Computed values

formula; symmetry; functional; result
rhombohedral strontium cerium oxide (SrCeO3); R-3, rhombohedral; r2SCAN; theoretical Eg^dir 2.60 eV
Sr2GeSiAs4; I-4; HSE06; theoretical Eg^dir 1.52 eV
cubic barium bismuth scandium oxide (Ba2BiScO6); Fm-3m, cubic; HSE06; theoretical Eg^dir 3.49 eV
pyrite-type N2Si; -; HSE06; theoretical Eg^dir 7.33 eV
columbite-type CdNb2O6; -; HSE06; theoretical Eg^dir 5.19 eV
orthorhombic strontium indium aluminum telluride (SrInAlTe4); I222, orthorhombic; HSE06; "theoretical Eg^dir 2.00 eV; theoretical band gap with SOC 1.59 eV"
Ag2CuAsO4; P1; HSE06; theoretical Eg^dir 1.70 eV
monoclinic zirconium tin fluoride (ZrSnF6); P2/c, monoclinic; HSE06; theoretical Eg^dir 5.03 eV
triclinic zirconium tin oxide (ZrSn4O10); P-1, triclinic; HSE06; "theoretical Eg^dir 3.69 eV; theoretical band gap with SOC 3.69 eV; mass density 6.60 g/cm^3; energy above the lowest-energy combination of other phases 26 meV/atom"
orthorhombic barium lanthanum copper telluride (BaLaCuTe3); Pnma, orthorhombic; HSE06; theoretical Eg^dir 1.42 eV
trigonal sodium niobium iodide (Na2NbI6); P321, trigonal; HSE06; theoretical Eg^dir 1.09 eV
rhombohedral magnesium hafnium oxide (MgHfO3); R-3, rhombohedral; HSE06; theoretical Eg^dir 6.77 eV